TASK predicts that trigonal ordered K0.5Na0.5GeAs (No. 156) has an electron effective mass of 0.30 electron masses.